[DFT-r2SCAN] HgCu2GeTe2SSe (space group Cm), +2.4% uniaxial strain along [001] (remark: without LO-TO splitting): highest phonon wavenumber at q = 0 (without LO–TO splitting) = 304 cm⁻¹
[PET-MAD-S 1.6+D3(BJ) (machine-learned potential)] K2MgH3F (space group Immm), at 3 GPa: V/N = 13.8 Å3/atom
[DFT-HSE06] Zn2HgBe3Te6 (space group P3m1): V/N = 26.6 Å3/atom
[AM05] RbCsH2Se2 (space group P1): ΔH_mix relative to CsHSe (P-1) and RbHSe (P-1) = 5.307 meV/atom
[r2SCAN+D3(BJ)] Pt2VS6 (space group C2/m) (remark: doubtful: the run may have ended in a false, metastable or unconverged electronic or spin state): minimum optical phonon frequency ω_min at the Γ point (imaginary modes negative) = -459.7 cm⁻¹
[DFT-HSE06] SnIn2BeAs2P2 (space group C2), at 3 GPa: computed Eg = 1.43 eV
[DFT-PBEsol] Na3HF2 (space group Immm), -0.8% uniaxial strain along [001]: static k value = 6.3
[DFT-HSE06] In3Ir3Zr2HfMg3 (space group Imm2): crystallographic density Dx = 10.57 g/cm^3, avg. NN distance rNN = 2.838 Å, a-axis lattice constant = 4.647 Å, cell length b = 13.94 Å, lattice parameter c = 6.572 Å, average distance d_avg from Zr to the 8 nearest atoms = 2.850 Å